Calculated properties

Ir(Me-amd)(CO)2(g) + CH3OH(g) → Ir(CH3O)(CO)2(g) + HMe-amd(g), HMe-amd: N,N'-dimethylacetamidine, Me-amd: N,N'-dimethylacetamidinate | r2SCAN-D4//ωB97X-D3(BJ) (remark: the same calculation in ωB97M-V missed its lab check on transition metals' reaction enthalpies) | reaction enthalpy at 298 K: 112.0 kJ/mol
boundary in a bicrystal of WC-type MoP twinned on (31-43) | PBEsol + Landauer transport (remark: the same calculation in r2SCAN missed its lab check on pure metals' clean boundaries) | specific resistance: 1.84 fΩ m² | mean electron reflection probability: 55.9 % | Landauer conductance per area: 0.3034 ×10¹⁵ S/m²
a-Ga-Zn-O (cation ratio Ga:Zn = 1:1), O atom (bonded to 2 Ga and 1 Zn at 1.83 to 2.18 Å), defect-free, quenched sample 4 | LAK on r2SCAN geometries (remark: such values missed their lab check; a learned potential made the glass) | quadrupole coupling C_Q of ¹⁷O: -5.51 MHz
amorphous Zr2Al2O7, reaction Zr-O + NH3 → Zr-NH2 + H-O of one molecule with one Zr-O bond, at one 2.03 Å bond picked for a low transition state and for a low product, with the attacked Zr bonded to 7 O, and the leaving O to 1 Al and 2 Zr at angles of 104° and 129° to the bond | r2SCAN+rVV10 (remark: a learned potential made the glass) | calculated gap of the cell at Γ (before the molecule comes): 3.92 eV | calculated gap of the cell at Γ (with the molecule beside it, before it reacts): 3.95 eV
amorphous In-Ga-Zn oxide (In:Ga:Zn = 2:1:1), Ga atom (bonded to 5 O at 1.88 to 2.16 Å), defect-free, quenched sample 8 | r2SCAN with semicore states (remark: such values missed their lab check; a learned potential made the glass) | quadrupole coupling C_Q of ⁷¹Ga: 12.4 MHz
(-201)-cut slab of θ-Al2O3 (C2/m) with 6 cationic layers and vacuum on both sides, indexed on a 11.8 × 2.9 × 5.6 Å cell, 2×1 cell, with 2 H2O taken up on each face per 41 Å² cell | r2SCAN+rVV10 (remark: not checked against measurements; sensitive to the arrangement of H; the k-mesh can miss a band edge) | ionisation energy (mean of both faces): 7.39 eV | electron affinity (mean of both faces): 2.54 eV | calculated band gap (counting any surface states): 4.86 eV
hexagonal GaN in P6_3mc, no. 186, primary N recoil, wurtzite structure, bonded to 4 Ga, 192-atom cell at 0 K, kicked about 3° off the line of one of its bonds, away from that neighbour, 68° from pointing at a bonded neighbour, 107° from the c axis, on a line that passes 1.4 Å from the N atom 4.3 Å ahead, one trajectory after a recoil of 17.2 eV | r2SCAN molecular dynamics | time of the highest potential energy: 64.4 fs | distance of the struck atom from its site (at the highest potential energy): 4.49 Å | closest Ga-Ga approach in the cell: 2.79 Å | closest Ga-N approach in the cell: 1.63 Å | closest N-N approach in the cell: 1.19 Å
cleavage of the Zr–O bond by H3PO4 in water for the Zr(OH)3-OZr(OH)3 cluster model of ZrO2, no further explicit waters, etchant at 1 mol/L, a path on which the metal first binds the new group | ωB97M-V/SMD//B3LYP-D4 (remark: this method missed its lab check; the metal has fewer neighbors than in many solids, so may react far more easily than its film; the metal may hold too few waters; ωB97M-V's barriers on metals are below measured ones; forms with a further bridge, which can be much lower, were left out) | Gibbs energy barrier at 25 °C (largest rise from the reactants or any minimum reached first, even off the path): 58.5 kJ/mol | log10 of the Eyring rate per bond in s⁻¹ (25 °C, 1 mol/L of etchant): 2.5
reaction in which HO2⁻ in water oxidizes the silicon–silicon bond of the Si model cluster Si(SiH3)F2-SiH3, 1 further explicit water, etchant at 1 mol/L, multistep oxidation | PBE0-D3(BJ)/SMD//B3LYP-D4 (remark: this method missed its lab check; with so few waters the separated reactants lie too high, so the etchant seems too reactive) | Gibbs energy of the reactant complex relative to the separated reactants (25 °C): 24.1 kJ/mol | Gibbs energy of the first intermediate relative to the separated reactants (adduct, 25 °C): 15.2 kJ/mol | Gibbs energy of the second transition state relative to the separated reactants (Si-O forms and Si-O breaks, 25 °C): 18.3 kJ/mol | Gibbs energy of the second intermediate relative to the separated reactants (with the bond whole, 25 °C): -0.7 kJ/mol | Gibbs energy of the third transition state relative to the separated reactants (Si-O forms and Si-O breaks, 25 °C): 6.3 kJ/mol | Gibbs energy of the third intermediate relative to the separated reactants (adduct, 25 °C): -51.8 kJ/mol
GeS2 in non-crystalline form, one CO molecule, at one cell's lowest site, centred 3.04 Å from the nearest atom of the undisturbed glass, closest contact O to S 3.13 Å, at rest | r2SCAN+rVV10 (remark: a learned potential made the glass) | Bader charge of the molecule: -0.06 e | bond length in the molecule: 1.138 Å | largest displacement of an atom of the glass: 0.37 Å | strain energy of the glass: 0.06 eV
bare (110) face of In0.5Ga0.5As, surface In atom (bonded to 3 As, and to Cl of the adsorbate; 0.5 Å below the adsorbate-free surface's top heavy atom) beside intact adsorbed MoO2Cl2, coverage 0.69 per nm² | r2SCAN+rVV10 (remark: the alloy is an ordered stand-in) | shortest bond length In-As: 2.60 Å | longest bond length In-As: 2.63 Å | bond length In-Cl (to the adsorbate): 2.77 Å
cyclo[C(CH3)(SiI)CHCHCHCH] adsorbed on Si-terminated HfSi(210) (axes b < c < a) | rev-vdW-DF2 (remark: some starts fell apart, so it may be short-lived) | Si-I bond length within the adsorbate: 2.85 Å